{"formula": "α-aluminium oxide", "sg": "R-3c", "case": "complex of a C-for-Al substitution and a N-for-O substitution (C_Al–N_O), charge +1, spin 1/2, about C1 symmetry, nucleus: O with 3 Al at 1.80 to 1.93 Å, 2.49 Å from the atom with the most spin", "xc": "PBEsol on HSE06 geometries", "remark": "this charge is never the stable one", "Fermi contact hyperfine coupling a_iso of ¹⁷O [MHz]": -28.7, "b(¹⁷O) in A∥ = a + 2b [MHz]": -41.6, "¹⁷O quadrupole coupling constant [MHz]": 1.97, "integrated spin magnetization in the atom's Voronoi volume [electrons]": 0.264}
{"formula": "alpha-quartz silicon(IV) oxide", "case": "Cr-for-Si substitution (Cr_Si), charge 0, spin 1, about C2 symmetry, nucleus: O with 2 Si at 1.61 to 1.62 Å, 3.53 Å from the atom with the most spin, mean of 2 alike", "xc": "r²SCAN on HSE06 geometries", "remark": "in a test radical the isotropic part was over 25% off the all-electron value", "Fermi contact hyperfine coupling a_iso of ¹⁷O [MHz]": -0.65, "b(¹⁷O) in A∥ = a + 2b [MHz]": -0.28}
{"formula": "wurtzite ZnO", "sg": "P63mc", "case": "interstitial N, charge +1, spin 1, about Cs symmetry, nucleus: O with 4 Zn at 1.91 to 1.99 Å, 3.75 Å from the atom with the most spin, mean of 2 alike", "xc": "HSE06", "Fermi contact hyperfine coupling a_iso of ¹⁷O [MHz]": -1.92, "b(¹⁷O) in A∥ = a + 2b [MHz]": -0.71, "¹⁷O quadrupole coupling constant [MHz]": -1.14, "EFG asymmetry (Vxx − Vyy)/Vzz": 0.72, "integrated spin magnetization in the atom's Voronoi volume [electrons]": 0.006, "p-orbital spin population in the atom's PAW sphere [electrons]": 0.005}
{"formula": "monoclinic HfO2", "sg": "P21/c", "case": "vacancy of Hf, charge -3, spin 1/2, about C1 symmetry, nucleus: O with 2 Hf at 2.05 to 2.09 Å and 1 O at 2.20 Å, with the most spin", "xc": "r²SCAN on HSE06 geometries", "remark": "this charge is never the stable one; in a test radical the isotropic part was over 25% off the all-electron value", "Fermi contact hyperfine coupling a_iso of ¹⁷O [MHz]": -91.4, "b(¹⁷O) in A∥ = a + 2b [MHz]": -116}
{"formula": "rutile titanium(IV) oxide", "sg": "P42/mnm", "case": "F-for-O substitution (F_O), charge 0, spin 1/2, about Cs symmetry, nucleus: O with 3 Ti at 1.90 to 2.04 Å, 2.04 Å from the atom with the most spin", "xc": "r²SCAN on HSE06 geometries", "remark": "in a test radical the isotropic part was over 25% off the all-electron value", "Fermi contact hyperfine coupling a_iso of ¹⁷O [MHz]": 1.09, "b(¹⁷O) in A∥ = a + 2b [MHz]": -1.04}
{"formula": "InGaZnO4", "sg": "P2/m", "case": "vacancy of O next to a vacancy of Zn, Ga and Zn ordered in rows, charge +1, spin 1/2, on the O site with 2 Ga and 2 Zn at a mean 1.99 Å, about C1 symmetry, nucleus: O with 1 Zn at 2.03 Å and 3 In at 2.13 to 2.17 Å, 2.73 Å from the atom with the most spin", "xc": "HSE06", "Fermi contact hyperfine coupling a_iso of ¹⁷O [MHz]": -4.39, "b(¹⁷O) in A∥ = a + 2b [MHz]": -11.9, "¹⁷O quadrupole coupling constant [MHz]": -1.18, "EFG asymmetry (Vxx − Vyy)/Vzz": 0.88, "integrated spin magnetization in the atom's Voronoi volume [electrons]": 0.064, "atomic s spin population ρs (PAW sphere) [electrons]": 0.001}
{"formula": "bixbyite indium sesquioxide", "sg": "Ia-3", "case": "In vacancy (V_In), charge +2, spin 3/2, on the In site with 6 O at a mean 2.19 Å, about C2 symmetry, nucleus: O with 3 In at 2.17 to 2.27 Å, with the most spin, mean of 2 alike", "xc": "r²SCAN on HSE06 geometries", "remark": "a lower, rearranged state exists; the state is in doubt; the ground state is unsure; in a test radical the isotropic part was over 25% off the all-electron value", "Fermi contact hyperfine coupling a_iso of ¹⁷O [MHz]": -30.3, "b(¹⁷O) in A∥ = a + 2b [MHz]": -38.7}
{"formula": "B1 magnesium monoxide", "case": "magnesium divacancy (V_Mg–V_Mg), charge -2, spin 1, about D2h symmetry, nucleus: O with 6 Mg at 2.09 to 2.16 Å, 2.68 Å from the atom with the most spin, mean of 2 alike", "xc": "HSE06", "Fermi contact hyperfine coupling a_iso of ¹⁷O [MHz]": -9.31, "b(¹⁷O) in A∥ = a + 2b [MHz]": -8.80, "¹⁷O quadrupole coupling constant [MHz]": -1.93, "EFG asymmetry (Vxx − Vyy)/Vzz": 0.27, "integrated spin magnetization in the atom's Voronoi volume [electrons]": 0.102, "atomic s spin population ρs (PAW sphere) [electrons]": 0.003}
{"formula": "m-zirconium oxide", "case": "Ge-for-Zr substitution (Ge_Zr), charge -1, spin 1/2, about C1 symmetry, nucleus: O with 1 Ge at 1.84 Å and 2 Zr at 2.10 to 2.17 Å, 1.84 Å from the atom with the most spin", "xc": "r²SCAN on HSE06 geometries", "remark": "this charge is never the stable one; in a test radical the isotropic part was over 25% off the all-electron value", "Fermi contact hyperfine coupling a_iso of ¹⁷O [MHz]": -62.5, "b(¹⁷O) in A∥ = a + 2b [MHz]": -12.8}
{"formula": "ordered Hf0.5Zr0.5O2", "sg": "Pc", "case": "La-for-Hf substitution (La_Hf), polar orthorhombic phase, Hf and Zr in alternate (001) planes, charge +1, spin 1, about C1 symmetry, nucleus: O with 2 Hf at 2.14 to 2.20 Å, 1 Zr at 2.28 Å and 1 O at 2.31 Å, with the most spin", "xc": "DD-PBE0 on HSE06 geometries", "remark": "a lower, rearranged state exists; the defect's images may have set the spin's place", "Fermi contact hyperfine coupling a_iso of ¹⁷O [MHz]": -25.3, "b(¹⁷O) in A∥ = a + 2b [MHz]": -46.6, "¹⁷O quadrupole coupling constant [MHz]": -9.19, "integrated spin magnetization in the atom's Voronoi volume [electrons]": 0.589}
{"formula": "sinoite (disilicon dinitride oxide)", "case": "interstitial H atom (H_i), charge 0, spin 1/2, about Cs symmetry, nucleus: O with 2 Si at 1.62 to 1.63 Å, 2.81 Å from the atom with the most spin", "xc": "DD-PBE0 on HSE06 geometries", "remark": "this charge is never the stable one", "Fermi contact hyperfine coupling a_iso of ¹⁷O [MHz]": -0.41, "b(¹⁷O) in A∥ = a + 2b [MHz]": -1.06, "¹⁷O quadrupole coupling constant [MHz]": -5.44, "integrated spin magnetization in the atom's Voronoi volume [electrons]": 0.005}